Calculated properties

[WC] LaNiSi2 (R3m), with the lattice vectors of SrNiSi2: density of states within about 0.2 eV of the Fermi level = 0.576 states/eV per atom, mean Fermi velocity = 3.517 10⁵ m/s
[mBEEF] Cs8AsPI2 (C2/m) (remark: doubtful: it includes the strain energy of another functional's geometry): formation energy = -0.82 eV/atom